First-principles data

According to MGGAC, a 2D sheet of Cu$_{2}$VS$_{4}$ in P$\bar{4}$2m, No. 111 (1 monolayer) has a WF of 6.45 eV.
According to DFT-HSE06, MgLaZnIn(110) surface in F$\bar{4}$3m, No. 216 (5.1 Å thick layer) has a WF of 3.35 eV.
According to DFT (LDA), a 2D sheet of CoPtSe$_{4}$ has a WF of 5.64 eV.
According to optB88-vdW, Mn$_{2}$Co$_{3}$Al(010) surface in Cmmm, No. 65 (11.9 Å thick layer) has a WF of 4.71 eV.
According to SCAN+rVV10, NbPd(101) surface in P4/mmm, No. 123 (11.5 Å thick layer) has a WF of 4.75 eV.
At the DFT-PBEsol level, CuAl2-type Ta$_{2}$Ni(100) surface (12.3 Å thick layer) shows a WF of 3.83 eV.
According to DFT-PBEsol, SrAg$_{3}$Ga(100) surface in I4mm, No. 107 (9.4 Å thick layer) has a WF of 3.65 eV.
At the DFT-PBEsol level, AgGe$_{2}$As$_{3}$(010) surface in Cc, No. 9 (12.2 Å thick layer) (remark: doubtful: this method may have relaxed the cell to another structure than the given one) shows a WF of 4.81 eV.
According to DFT-PBEsol, a (001) film of ScZnIn2 (about 7 Å thick ({0001} on the underlying hexagonal axes), with Ga for the outermost In) has a WF of 3.82 eV.
According to DFT-PBEsol, the (001) surface of YRu4P2 in P42/mnm (3.7 Å film) has a WF of 4.33 eV.
At the vdW-DF-cx level, PdIn$_{2}$(100) surface in Fddd, No. 70 (8.2 Å thick layer) shows a WF of 3.97 eV.
At the rMS-RPBEl level, a 2D sheet of Ta$_{2}$Se in P4/nmm, No. 129 (1 monolayer) shows a WF of 3.51 eV.